With r2SCAN meta-GGA, we obtain for TiNbCu2 (P4/mmm) a heat of formation of 0.02 eV per atom. Calculations on Lu3GaAlN5 (I4mm) with r2SCAN+rVV10 (remark: doubtful: it includes the strain energy of another functional's geometry) yield a heat of formation of -1.45 eV per atom.